Calculated properties

| Crystal | System | Theory | Remark | Second-moment width √M2 of the full In, Ga and H ESR hyperfine envelope [mT] | Standard deviation of the complete electron paramagnetic resonance line shape from hyperfine coupling to all indium, gallium and hydrogen nuclei but the single largest contributor [mT] | PR_spin (fraction of cell, ≈170 atoms) |
|---|---|---|---|---|---|---|
| amorphous InGaZnO4 (cooled at 3 K/ps) | O vacancy holding one H (charge 0; as H on metal; the missing O was bonded to 1 In, 1 Ga and 1 Zn; nearest metals Ga at 2.0 Å, In at 2.0 Å, Zn at 2.1 Å, Zn at 2.8 Å and Ga at 3.0 Å) | HSE06 on r2SCAN geometries | not checked against measurements; a learned potential made the glass; it may ionize in a larger cell; this form is never the stable one in HSE06 | 188.3 | 63.8 | 0.048 |